Computed values

When a 2D form of WSeTe (under an in-plane biaxial strain of +1.2%) is calculated with PET-MAD-S 1.6 (machine-learned potential), the energy relative to the unstrained structure is 3.071 meV/atom and the average in-plane stress (tensile positive) is 1.179 N/m.
When InGa₂PSb₂ (space group Imm2) (+0.8% uniaxial strain parallel to [100]) is calculated with DFT-PBEsol, the energy relative to the unstrained structure is 0.398 meV/atom and the stress along the uniaxial loading direction (positive for tension) is 0.628 GPa.
When In₄PAs₂Sb (space group Pmm2) ((001) biaxial strain, ε_∥ = +2.4%, ε_⊥ = 0) is calculated with GFN1-xTB (tight binding), the energy relative to the unstrained structure is 11.10 meV/atom and the ⟨σ_∥⟩ (tension positive) is 2.427 GPa.
We ran PET-OMat-S (machine-learned potential) on MgCrPBr (space group Pmm2) ([010], [001] shear strain component = +3%) and found that its energy relative to the unstrained structure is 0.966 meV/atom and its shear stress σ_s is 0.402 GPa.
When In₄GaAlP₆ (space group Cm) ([001], [010] shear strain component = +1.12%) is calculated with r2SCAN+D3(BJ), the energy relative to the unstrained structure is 0.242 meV/atom and the shear stress σ_s is 0.295 GPa.
When HfTeF₂ (space group P4/mmm) (+2% (001) biaxial strain) is calculated with RPBE, the energy relative to the unstrained structure is 11.80 meV/atom and the ⟨σ_∥⟩ (tension positive) is 3.522 GPa.
We ran PET-OMat-S (machine-learned potential) on a 2D form of InSe (under an in-plane biaxial strain of +1%) and found that its energy relative to the unstrained structure is 1.403 meV/atom and its average in-plane stress (tensile positive) is 0.608 N/m.
We ran MACE-MPA-0 (machine-learned potential) on 1H-CaAlSi (space group P-6m2) (+1.5% biaxial strain in the (0001) plane) and found that its energy relative to the unstrained structure is 5.554 meV/atom and its ⟨σ_∥⟩ (tension positive) is 2.544 GPa.